Q: What does LDA give for tetragonal CoNiCu (I4mm)?
A: The electronic DOS in a window of about ±0.2 eV centered on the Fermi energy is 0.957 states/eV per atom, the average Fermi velocity is 3.031 10⁵ m/s, the spin polarization around the Fermi energy is -63.50 % and the highest spin moment of any atom is 1.607 μB.

Task: estimate the PBEsol result for tetragonal Fe3B2 (P4/mbm) (at a pressure of 6 GPa).
Answer: electronic DOS in a window of about ±0.2 eV centered on the Fermi energy 0.824 states/eV per atom, spin polarization around the Fermi energy -26.37 % and highest spin moment of any atom 1.745 μB

Q: What does PBEsol give for tetragonal Mn4AgAl5 (P4/mmm)?
A: The electronic DOS in a window of about ±0.2 eV centered on the Fermi energy is 0.487 states/eV per atom, the spin polarization around the Fermi energy is -33.59 %, the highest spin moment of any atom is 2.233 μB, the magnetocrystalline anisotropy K per atom (K > 0 for an easy axis) is 0.117 meV/atom, the uniaxial magnetocrystalline anisotropy constant Ku (positive for easy axis) is 1.399 MJ/m³ and the orbital moment of the most magnetic element is 0.030 μB.

Task: estimate the r2SCAN+SOC result for Sc6Sn2As (P-62m).
Answer: electronic DOS in a window of about ±0.2 eV centered on the Fermi energy 1.126 states/eV per atom

Q: What does MS-B86bl give for cubic Cs2UI6 (Fm-3m) (remark: doubtful)?
A: The electronic DOS in a window of about ±0.2 eV centered on the Fermi energy is 1.356 states/eV per atom and the spin polarization around the Fermi energy is 100 %.

Q: What does v2-sregTM give for tetragonal Ti5Nb4Al (P4/mmm) (lattice fixed to that of Ti5W4Al)?
A: The electronic DOS in a window of about ±0.2 eV centered on the Fermi energy is 1.548 states/eV per atom.

Q: What does PBEsol give for cubic LaZr (Pm-3m) (lattice fixed to that of LaIn)?
A: The electronic DOS in a window of about ±0.2 eV centered on the Fermi energy is 1.629 states/eV per atom and the average Fermi velocity is 2.821 10⁵ m/s.

Q: What does r2SCAN+D3(BJ) give for monoclinic AgAuS2 (C2/m) ((010) plane strained biaxially by +2.25%)?
A: The electronic DOS in a window of about ±0.2 eV centered on the Fermi energy is 0.078 states/eV per atom, the strain energy Es is 4.094 meV/atom and the average in-plane normal stress (+ tensile, − compressive) is 1.460 GPa.

Task: estimate the PBEsol result for Nb2Co (I4/mcm).
Answer: electronic DOS in a window of about ±0.2 eV centered on the Fermi energy 0.881 states/eV per atom

Q: What does r²SCAN give for orthorhombic Ag3Sn ((100) plane strained biaxially by -2%)?
A: The electronic DOS in a window of about ±0.2 eV centered on the Fermi energy is 0.253 states/eV per atom, the strain energy Es is 5.960 meV/atom and the average in-plane normal stress (+ tensile, − compressive) is -2.528 GPa.

Task: estimate the r²SCAN result for tetragonal TaMn2Ga (P4/mmm) ((001) plane strained biaxially by +3.6%).
Answer: electronic DOS in a window of about ±0.2 eV centered on the Fermi energy 0.499 states/eV per atom, average Fermi velocity 3.694 10⁵ m/s and spin polarization around the Fermi energy 36.76 %

Task: estimate the PBEsol result for Ni2MnAl (Fm-3m).
Answer: electronic DOS in a window of about ±0.2 eV centered on the Fermi energy 0.667 states/eV per atom, average Fermi velocity 4.255 10⁵ m/s, spin polarization around the Fermi energy -32.75 % and highest spin moment of any atom 3.185 μB

Q: What does LDA give for monoclinic NbWSe4 (Pm)?
A: The electronic DOS in a window of about ±0.2 eV centered on the Fermi energy is 0.504 states/eV per atom.

Task: estimate the r2SCAN+D3(BJ)-ATM+SOC result for rhombohedral LaYSbBi (R3m) ([11-20] axis strained by +2%, remaining dimensions unchanged).
Answer: electronic DOS in a window of about ±0.2 eV centered on the Fermi energy 0.133 states/eV per atom

Task: estimate the PBEsol result for Ti5Co4Pt (P4/mmm).
Answer: electronic DOS in a window of about ±0.2 eV centered on the Fermi energy 1.106 states/eV per atom, spin polarization around the Fermi energy 15.23 % and highest spin moment of any atom 0.604 μB

Q: What does rVV10 give for monoclinic bismuth monosulfide (C2/m)?
A: The electronic DOS in a window of about ±0.2 eV centered on the Fermi energy is 0.201 states/eV per atom and the average Fermi velocity is 4.558 10⁵ m/s.